formula; space group; theory; electronic heat capacity coefficient γel [mJ/(mol K²)]
Th₂CN; R3̄m, no. 166; PBEsol with the coupling to phonons; 4.77